Calculated properties

DFT (PBEsol) gives ZrO₂ with the monoclinic P21/c structure and 12.5% cationic substitution by Ti (clamped to the polar phase's (001) plane at 0% biaxial strain, in its own lowest orientation, one quasi-random Zr28Ti4O64 cell) (remark: not checked against measurements) a one third of the trace of the static dielectric tensor at fixed strain of 23.2, an out-of-plane static dielectric constant (constant strain, long axis parallel to the film normal, twofold axis perpendicular to it) of 18.3, an average high-frequency dielectric constant ε_∞ of 5.59, a lowest principal low-frequency permittivity at constant strain, electronic plus ionic of 17.8, a middle eigenvalue of the static dielectric tensor at fixed strain of 25.5 and an ε_max^S (static, largest principal value) of 26.4.
DFT-LDA predicts that monoclinic Hf₀.₅Zr₀.₅O₂ (P21/c) (clamped to the polar phase's (111) plane at +1% biaxial strain, in its own lowest orientation, one quasi-random Hf16Zr16O64 cell) (remark: not checked against measurements) has a one third of the trace of the static dielectric tensor at fixed strain of 19.6, a static ε^S_33 in the film frame, long axis at ~55° and twofold axis at ~55° to the film normal, normal within the obtuse monoclinic angle of 20.5, an average high-frequency dielectric constant ε_∞ of 5.34, a lowest principal low-frequency permittivity at constant strain, electronic plus ionic of 17.0, a middle eigenvalue of the static dielectric tensor at fixed strain of 20.2 and an ε_max^S (static, largest principal value) of 21.5.
HSE06 hybrid DFT predicts that La,Gd-codoped t-HfO₂ (P42/nmc) with 6.25% La and 6.25% Gd on the cation sublattice and 3.12% of O sites vacant for charge compensation (stress-free, one quasi-random Hf28La2Gd2O62 cell) (remark: the same calculation in r2SCAN+rVV10 missed its lab check; the tetragonal cell is distorted, and is tetragonal only on average) has a one third of the trace of the static dielectric tensor at fixed strain of 39.8, a lowest principal low-frequency permittivity at constant strain, electronic plus ionic of 24.2, a middle eigenvalue of the static dielectric tensor at fixed strain of 40.8 and an ε_max^S (static, largest principal value) of 54.3.
DFT-LDA gives rutile TiO₂ with 1 Al_Ti and 1 H_i per 8-f.u. cell (lowest arrangement found, (101) film clamped to the lattice of MoO2, space group P1, the ideal rutile cell's axes, single domain at 0 K and fixed strain) (remark: the same calculation in r2SCAN+rVV10 missed its lab check; for one orientation of the dopants; the cell is polar, so this may be a frozen ferroelectric's response; undoped rutile TiO2 comes out much too soft) an orientationally averaged static dielectric constant of 76.9, a total (electronic + ionic) out-of-plane dielectric constant of 77.4, a zero-frequency relative permittivity along a of 50.8, a static dielectric constant along b of 62.4 and a zero-frequency relative permittivity for E ∥ c of 118.
r2SCAN+rVV10 with PBEsol's Born charges and ε∞ predicts that perovskite (SrTiO₃)_4 containing 1 substitutional Ba at Sr positions ((110) film at +2% biaxial strain, space group Pm, pseudocubic axes a ≤ b, single domain at 0 K and fixed strain) (remark: this method missed its lab check; for one orientation of the dopants; the cell is polar, so this may be a frozen ferroelectric's response; omits the quantum motion that keeps real SrTiO3 non-polar) has an orientationally averaged static dielectric constant of 83.5, a total (electronic + ionic) out-of-plane dielectric constant of 95.9, a zero-frequency relative permittivity along a of 97.7, a static dielectric constant along b of 97.7 and a zero-frequency relative permittivity for E ∥ c of 55.2.
DFT-LDA predicts that polar orthorhombic ZrO₂ (space group 29) with cation-site Tb at 6.25% and compensating O vacancies on 1.56% of the O sublattice (stress-free, one quasi-random Zr30Tb2O63 cell) has a one third of the trace of the static dielectric tensor at fixed strain of 26.8, a long-axis (a) static dielectric constant, strain-clamped of 21.2, an ε_22^S (static) of 26.7 and a low-frequency dielectric constant along [001], the polar axis, at constant strain of 32.4.
HSE06 hybrid DFT predicts that Hf₀.₅Zr₀.₅O₂ in the tetragonal P42/nmc phase with 6.25% silicon substitution on the cation sublattice (stress-free, one quasi-random Hf15Zr15Si2O64 cell) (remark: the same calculation in r2SCAN+rVV10 missed its lab check; the tetragonal cell is distorted, and is tetragonal only on average; the cell is held, and may deform if free; functionals disagree widely) has a one third of the trace of the static dielectric tensor at fixed strain of 60.8, a lowest principal low-frequency permittivity at constant strain, electronic plus ionic of 20.1, a middle eigenvalue of the static dielectric tensor at fixed strain of 43.0 and an ε_max^S (static, largest principal value) of 119.5.
r2SCAN+rVV10 predicts that polar orthorhombic HfO₂ (space group 29) with cation-site Er at 6.25% and compensating O vacancies on 1.56% of the O sublattice ((111) film at +2% biaxial strain, one quasi-random Hf30Er2O63 cell) (remark: not checked against measurements) has a one third of the trace of the static dielectric tensor at fixed strain of 23.9, a static dielectric constant normal to the film at fixed strain of 22.2, an average high-frequency dielectric constant ε_∞ of 4.66, a long-axis (a) static dielectric constant, strain-clamped of 20.0, an ε_22^S (static) of 25.2 and a low-frequency dielectric constant along [001], the polar axis, at constant strain of 26.6.
r2SCAN+rVV10 gives polar orthorhombic Hf₀.₅Zr₀.₅O₂ (space group 29) with cation-site Ca at 3.12% and compensating O vacancies on 1.56% of the O sublattice ((111) film at +3% biaxial strain, one quasi-random Zr16Hf15CaO63 cell) (remark: not checked against measurements) a one third of the trace of the static dielectric tensor at fixed strain of 28.2, a static dielectric constant normal to the film at fixed strain of 26.9, an average high-frequency dielectric constant ε_∞ of 4.82, a long-axis (a) static dielectric constant, strain-clamped of 22.0, an ε_22^S (static) of 30.0 and a low-frequency dielectric constant along [001], the polar axis, at constant strain of 32.7.
HSE06 hybrid DFT gives the tetragonal (P42/nmc) phase of ZrO₂ doped with Er on 12.5% of cation sites, with 3.12% of the O sites vacant for charge compensation (stress-free, one quasi-random Zr28Er4O62 cell) (remark: the same calculation in r2SCAN+rVV10 missed its lab check) a one third of the trace of the static dielectric tensor at fixed strain of 33.9, a lowest principal low-frequency permittivity at constant strain, electronic plus ionic of 30.5, a middle eigenvalue of the static dielectric tensor at fixed strain of 33.8 and an ε_max^S (static, largest principal value) of 37.5.
r2SCAN meta-GGA predicts that the tetragonal (P42/nmc) phase of HfO₂ doped with Y on 6.25% of cation sites, with 1.56% of the O sites vacant for charge compensation (clamped to the polar phase's (111) plane at +1% biaxial strain, in its own lowest orientation, one quasi-random Hf30Y2O63 cell) (remark: the same calculation in r2SCAN+rVV10 missed its lab check; the tetragonal cell is distorted, and is tetragonal only on average) has a one third of the trace of the static dielectric tensor at fixed strain of 44.0, a static ε^S_33 in the film frame, fourfold axis at ~55° to the film normal of 31.1, a lowest principal low-frequency permittivity at constant strain, electronic plus ionic of 19.3, a middle eigenvalue of the static dielectric tensor at fixed strain of 36.7 and an ε_max^S (static, largest principal value) of 76.2.
r2SCAN+rVV10 gives the tetragonal (P42/nmc) phase of HfO₂ doped with Ba on 3.12% of cation sites, with 1.56% of the O sites vacant for charge compensation (clamped to the polar phase's (111) plane at +2% biaxial strain, in its own lowest orientation, one quasi-random Hf31BaO63 cell) (remark: this method missed its lab check; the tetragonal cell is distorted, and is tetragonal only on average; linear only in small fields) a one third of the trace of the static dielectric tensor at fixed strain of 36.8, a static ε^S_33 in the film frame, fourfold axis at ~55° to the film normal of 26.1, a lowest principal low-frequency permittivity at constant strain, electronic plus ionic of 25.5, a middle eigenvalue of the static dielectric tensor at fixed strain of 32.3 and an ε_max^S (static, largest principal value) of 52.5.